First-principles data

Calculations on monoclinic AlIn2N4Sc [P2/m, no. 10] (+2% (001) biaxial strain, out-of-plane dimension fixed) with HSE06 yield a calculated smallest direct gap of 1.890 eV.
Measurements on InGaZnO4 (R-3m) find a density of 6.1 g/cm³ (single crystal, epitaxial film, X-ray reflectivity). With PBE, we obtain for InGaZnO4 [R3m] (-0.75% biaxial strain in the (0001) plane) a lattice constant a of 3.331 Å, a lattice constant c of 26.29 Å, a density of 6.190 g/cm³, a mean distance to the nearest neighbour of 2.005 Å, a shortest distance from In to its first shell of neighbours of 2.210 Å and a longest distance from In to its first shell of neighbours of 2.212 Å.
Calculations on trigonal Al2Ga3InN6 [P3m1, no. 156] ((0001) in-plane biaxial strain of +2.25%) with PBE yield a volume of 12.5 Å³/atom.
Calculations on trigonal Se2Sn3Te [P-3m1, no. 164] with PET-OMat-S (machine-learned potential) yield a volume of 29.4 Å³/atom.
With PBE, we obtain for monoclinic GeNiRuSi [Pm, no. 6] ((001) in-plane biaxial strain of -2%) a volume of 13.4 Å³/atom.
Calculations on GeSi3 [C2/m] (at 1 GPa) with r2SCAN yield a volume of 20.5 Å³/atom.
With r2SCAN, we obtain for monoclinic Br6K5Rb [C2/m, no. 12] a calculated smallest direct gap of 4.997 eV.
Calculations on monoclinic GeNi2Pt2Si3 [Pm, no. 6] ((001) in-plane biaxial strain of +0.8%) with PET-OMat-S (machine-learned potential) yield a volume of 14.2 Å³/atom.